{"compound": "Al(CH3CH(CH2)CH3)(dmap) adsorbed on Al-terminated Ni2Al3(10-11)", "system": "dmap: 1-dimethylamino-2-propoxide", "method": "rev-vdW-DF2", "Al-N bond length within the adsorbate [Å]": 2.10, "longest C-N bond length within the adsorbate [Å]": 1.49}